Simulation summary

hexagonal indium nitride by r2SCAN+D3(BJ) (remark: doubtful: it includes the strain energy of another functional's geometry) => energy of formation -0.13 eV/atom; vs observed: formation enthalpy -4.8 kcal/mol, or -0.104 eV/atom (298 K)
PbSi6C (space group P1) by PET-OMat-S (machine-learned potential) => energy of formation 0.29 eV/atom
HgTl2C2 (space group P-3m1) by rev-vdW-DF2 => energy of formation 1.65 eV/atom
wurtzite SiGe (space group P63mc) by r2SCAN (remark: doubtful: it includes the strain energy of another functional's geometry) => energy of formation 0.04 eV/atom
MoReTe4 (space group P-6m2, hexagonal) by LDA => energy of formation -0.06 eV/atom
MoTaN (space group R3m, rhombohedral) by PBE => energy of formation -0.48 eV/atom
IrRu (space group Cmmm, orthorhombic) by revPBE (remark: doubtful: it includes the strain energy of another functional's geometry) => energy of formation 0.44 eV/atom
TiZrC2 (space group P4/mmm, tetragonal) by PET-OMAD-S (machine-learned potential) => energy of formation -0.83 eV/atom
Cd2AsBr (space group R3m, rhombohedral) by PBE+D3 (remark: doubtful: it includes the strain energy of another functional's geometry) => energy of formation -0.37 eV/atom
PtTiSi (space group Pnma, orthorhombic) by r2SCAN+D3(BJ)-ATM+SOC (remark: doubtful: it includes the strain energy of another functional's geometry) => energy of formation -1.08 eV/atom
GeSn2N4 (space group P2_1/m, monoclinic) by MACE-MPA-0 (machine-learned potential) => energy of formation 0.14 eV/atom
MoTiN2F4 (space group Amm2, orthorhombic) by PBE+D3(BJ) => energy of formation -1.91 eV/atom
MoWSe4 (space group P-6m2, hexagonal) by rSCAN (remark: doubtful: it includes the strain energy of another functional's geometry) => energy of formation -0.69 eV/atom
NbZrTi2Si8 (space group Amm2) by r2SCAN+SOC (remark: doubtful: it includes the strain energy of another functional's geometry) => energy of formation -0.53 eV/atom
copper indium oxide (CuInO2) (space group Pna2_1, orthorhombic) by PBE => energy of formation -0.93 eV/atom
Cd2SSe (space group C2, monoclinic) by r2SCAN => energy of formation -0.77 eV/atom